(001)-oriented polar orthorhombic ZrO2 (space group Pca2_1) between short-circuited titanium-terminated TiN(111) electrodes, 8 cation planes thick, rock-salt TiN strained to fit the film, abrupt single-domain model, polarization counted from cubic fluorite, with 1/2 O added and 1/2 H added for each outermost cation at its top interface, polarized away from the top interface by r²SCAN+rVV10 (remark: not checked against measurements; includes any change in the interface's reconstruction) → hydroxylation energy of the stoichiometric interface relative to O2 and H2 at 0 K, uncorrected -5.96 eV per OH added
a shorted capacitor of polar (Pca21) HfO2 (001) between Ti-ended TiN(111) electrodes, 8 cation planes thick, rock-salt TiN strained to fit the film, abrupt single-domain model, polarization counted from cubic fluorite, with 1/2 O added and 1/2 H added for each outermost cation at its top interface, polarized toward the top interface by PBEsol with a finer k-mesh on r²SCAN+rVV10 geometries (remark: not checked against measurements; includes any change in the interface's reconstruction) → hydroxylation energy of the stoichiometric interface relative to O2 and H2 at 0 K, uncorrected -6.21 eV per OH added